DFT results

When cubic Nb<sub>3</sub>Sn (+1.6% uniaxial strain along [001], other dimensions held) is calculated with DFT (r2SCAN), the electronic density of states near the Fermi level (within about 0.2 eV) is 1.281 states/eV per atom, the E(ε) − E(0) is 1.640 meV/atom and the uniaxial stress (tension positive) is 2.899 GPa.
When CuGe<sub>2</sub>PdSr (I-4m2) (at 16 GPa) is calculated with WC, the electronic density of states near the Fermi level (within about 0.2 eV) is 0.448 states/eV per atom.
We ran MS0 on In<sub>3</sub>Ni<sub>2</sub> (P-3m1) (+2% biaxial strain in the (11-20) plane) and found that its electronic density of states near the Fermi level (within about 0.2 eV) is 0.318 states/eV per atom.
Measurements on Mn4N (Pm-3m) at ambient pressure find an ordered moment of 3.8 μB (for Mn, 1a site). We ran HSE03 on antiperovskite Mn<sub>4</sub>N (at 3 GPa) and found that its electronic density of states near the Fermi level (within about 0.2 eV) is 0.636 states/eV per atom, its spin polarisation near the Fermi level is -83.49 % and its maximum local spin moment is 4.175 μB.
When V3Ru (Immm) is calculated with hybrid DFT (HSE06), the electronic density of states near the Fermi level (within about 0.2 eV) is 0.467 states/eV per atom and the average band velocity magnitude at E<sub>F</sub> is 5.261 10⁵ m/s.
We ran DFT (LDA) on CaF2-type CoSi<sub>2</sub> (-1% biaxial strain in the (001) plane) and found that its electronic density of states near the Fermi level (within about 0.2 eV) is 0.336 states/eV per atom, its average band velocity magnitude at E<sub>F</sub> is 7.567 10⁵ m/s, its E(ε) − E(0) is 1.897 meV/atom and its mean in-plane normal stress in the tension-positive convention is -2.473 GPa.
We ran DFT-PBEsol on ordered SrMgPtSi<sub>1.5</sub>Ge<sub>0.5</sub> (C2) (remark: doubtful) and found that its electronic density of states near the Fermi level (within about 0.2 eV) is 0.375 states/eV per atom.
When RhZr (Pnma) is calculated with HSE12s, the electronic density of states near the Fermi level (within about 0.2 eV) is 0.321 states/eV per atom.
When As<sub>2</sub>Nb<sub>3</sub>SiZr<sub>3</sub> (P-62m) is calculated with MS-PBEl, the electronic density of states near the Fermi level (within about 0.2 eV) is 1.214 states/eV per atom.
We ran hybrid DFT (HSE06) on PtRu<sub>3</sub> (Pm-3m) and found that its electronic density of states near the Fermi level (within about 0.2 eV) is 0.741 states/eV per atom and its average band velocity magnitude at E<sub>F</sub> is 7.538 10⁵ m/s.
We ran DFT (r2SCAN) on Ir<sub>2</sub>La<sub>2</sub>Zn (Immm) (on the lattice of La2Ni2Zn) and found that its electronic density of states near the Fermi level (within about 0.2 eV) is 0.672 states/eV per atom, its intraband plasma frequency ω<sub>p</sub> (isotropic average) is 4.412 eV and its ρ × λ (directional average) is 12.65 10⁻¹⁶ Ω m².
When CrB-type SiY is calculated with DFT-PBEsol, the electronic density of states near the Fermi level (within about 0.2 eV) is 0.533 states/eV per atom and the average band velocity magnitude at E<sub>F</sub> is 4.211 10⁵ m/s.
We ran DFT-PBEsol on PdAuAgSn (I-4m2) and found that its electronic density of states near the Fermi level (within about 0.2 eV) is 0.374 states/eV per atom, its average band velocity magnitude at E<sub>F</sub> is 9.202 10⁵ m/s, its single-crystal elastic constant C11 is 172.5 GPa, its single-crystal elastic constant C12 is 94.28 GPa, its single-crystal elastic constant C13 is 135.9 GPa and its single-crystal elastic constant C33 is 138.5 GPa.
We ran DFT (r2SCAN) on Ba<sub>2</sub>Cu<sub>3</sub>Ga (Pmm2) and found that its electronic density of states near the Fermi level (within about 0.2 eV) is 0.636 states/eV per atom.
When NbSiAs (P4/nmm) (on the lattice of NbSiSb) is calculated with DFT-PBEsol, the electronic density of states near the Fermi level (within about 0.2 eV) is 0.262 states/eV per atom.
We ran BLYP on CoGe2 (Pnnm) and found that its electronic density of states near the Fermi level (within about 0.2 eV) is 0.493 states/eV per atom.